The point defect Co_Si in zinc-blende SiC (3C polytype, charge -2, spin 3/2, about Td symmetry) was studied in PBEsol on HSE06 geometries, where its net unpaired spin on all carbon atoms combined equals 0.79 electrons, its net unpaired spin on all cobalt atoms combined equals 1.42 electrons and its net unpaired spin on all silicon atoms combined equals 0.79 electrons. The point defect Znᵢ in zinc-blende SiGe (an ordered alloy, charge +1, spin 1/2, about Td symmetry, nucleus: Zn with 4 Si at 2.50 Å and 6 Ge at 2.83 Å, part of the defect and with the most spin) was studied in PBEsol on HSE06 geometries (remark: another electronic state than HSE06's; not a gapped ground state in this method), where its quadrupole coupling constant of ⁶⁷Zn equals 0.00 MHz and its atomic spin population (Voronoi partitioning) equals 0.001 electrons. Within r2SCAN+rVV10, the band of the Si-O stretch of OH bonded to Si (mixed with the motion of the slab's own bonds; bend of OH bonded to Si; the higher in wavenumber of 2 such; 6 modes per cell) at the reacting site after the step O-SiMe3* + BCl3 → O-BCl2* + SiMe3Cl (earlier: SiMe3(NMe2) binds at O-H and loses NMe2 as HNMe2) on hydroxylated α-cristobalite SiO₂(101) (single silanols, 4.9 OH/nm²) (1.6 nm² cell) (remark: such values missed their lab check in r2SCAN+rVV10; the product may have lower forms) is found to have a lower end of the band's harmonic frequency range of 941 cm⁻¹ and an upper end of the band's harmonic frequency range of 987 cm⁻¹. Within r2SCAN+rVV10, F-adsorbed Ru(101̄0) (θ = 6.5 F/nm², initially adsorbate-free surface) (0.92 nm² cell) (remark: its electronic state is in doubt; r2SCAN+rVV10's magnetism here may be an artefact) is found to have a mean net atomic charge (Bader) before modification, surface Ru that gains 1 added F neighbors of -0.04 e, a post-modification mean Bader charge of surface Ru bound to 1 added F of 0.26 e, a mean interatomic distance, prior to modification, along the Ru–Ru back bonds that stay intact, for surface Ru binding 1 added F of 2.627 Å and a d_bb(Ru–Ru), mean over intact back bonds, after modification, surface Ru bonded to 1 added F of 2.627 Å. Within RPBE, hydrogen grain boundary diffusion in fcc rhodium at the Σ9 (114)[11̄0] symmetric tilt GB (remark: the same calculation in r2SCAN missed its lab check) is found to have an E_m of interstitial H along [11̄0] of 0.15 eV and an E_m of interstitial H along [221̄] of 0.57 eV. Within rev-vdW-DF2, the band of the C-H stretch of CH bonded to two C and N (2 modes per cell) at the reacting site after the step SiH3(NiPr2) → SiH3* + NiPr2* on bare molybdenum (110) substrate (1.1 nm² cell) (remark: not checked against measurements; the product may have lower forms) is found to have an I_IR per cell (E ⊥ surface) of 77 km/mol. Within PBEsol on HSE06 geometries, Zr on Hf's site next to Zr on Hf's site in HfO2 [Pca21] (charge -1, spin 1/2, about C1 symmetry, nucleus: O with 1 Hf at 2.03 Å and 2 Zr at 2.08 to 2.12 Å, 2.12 Å from the atom with the most spin) (remark: the electron may be partly the host's own) is found to have an isotropic part of the ¹⁷O hyperfine tensor of 3.64 MHz, an axial component of the ¹⁷O hyperfine tensor, (A∥ − A_iso)/2 of -1.19 MHz, an oxygen-17 quadrupole coupling constant (QCC) of 1.17 MHz and an atomic spin population (Voronoi partitioning) of 0.033 electrons. 4H-SiC (P63mc) with Mn on 2.78% of the Si sites (1.3×10²¹ cm⁻³) (periodic array of neutral dopants, site beside 4 C (quasi-cubic), at the undoped r2SCAN lattice, site symmetry 3m, no spin-orbit coupling) was studied in DFT (r2SCAN) (remark: not checked against measurements; another form is close in energy, and other methods may prefer it), where its calculated mean position of the lowest majority-spin Mn d level in the band gap above the VBM equals 1.30 eV, its calculated bottom of the lowest majority-spin Mn d level in the gap (above the valence band edge) equals 0.89 eV, its calculated top of the lowest majority-spin Mn d-derived in-gap level above the valence band maximum equals 1.67 eV, its filling of the lowest in-gap Mn d level (majority spin) equals 52 % and its share on Mn of the lowest majority-spin Mn d level in the gap equals 49 %. Within DFT (r2SCAN), polar orthorhombic (Pca21) ZrO₂ with Y on 12.5% of the cation sites and compensating vacancies on 3.12% of the O sites (clamped to the polar phase's (001) plane at 0% biaxial strain, in its own lowest orientation, one quasi-random Zr28Y4O62 cell) (remark: not checked against measurements) is found to have a shortest lattice parameter of the pseudocubic cell of 5.112 Å, an intermediate pseudocubic lattice parameter of 5.166 Å and a longest cell edge in the pseudocubic setting of 5.298 Å. Within r2SCAN+rVV10, an N atom (in C7H11NZr; bonded to 2 C and Zr; accepting an H bond from O) of the adsorbed product of the step O-H* + O-Zr(C5H5)(NMe2)2* → (O)2Zr(C5H5)(NMe2)* + HNMe2 (earlier: ZrCp(NMe2)3 binds at O-H and loses NMe2 as HNMe2) on hydroxylated α-Al₂O₃(0001) slab carrying 15.3 bridging OH groups per square nanometer of surface (coverage 0.73 per nm²) (remark: the product may have lower forms) is found to have a N–C bond length of 1.45 Å, a N–Zr bond length of 2.17 Å, a H···A contact length of the accepted hydrogen bond (D = O) of 1.59 Å and a perpendicular height above the outermost heavy atom of the adsorbate-free substrate of 2.3 Å. Vanadium diffusion via vacancies in HfB₂ [P6/mmm, no. 191] (on Hf's site, paired with a vacancy of Hf, rich limits set by the pure elements or spontaneous vacancies, ignoring other compounds) was studied in RPBE on r2SCAN geometries (remark: the same calculation in r2SCAN missed its lab check; may not be converged with the cell's size; diffusion in real samples may be far faster), where its activation energy of diffusion with equilibrium vacancies, Hf-rich equals 9.80 eV and its activation energy of diffusion with equilibrium vacancies, B-rich equals 6.86 eV. An ordered monolayer of the phosphonic acid C12H24F3O3P (R-PO(OH)2 → RPO3H* + H*, R = 12,12,12-trifluorododecyl, H* on a surface anion) on clean GaN(101̄0) surface was studied in BEEF-vdW on rev-vdW-DF2 geometries (remark: this kind of calculation missed its lab check; at one density or more, protons moved, so the layer isn't quite the equation's product), where its grafting density giving the lowest per-molecule energy (of 2.43, 3.04 and 4.06) equals 3.04 molecules/nm².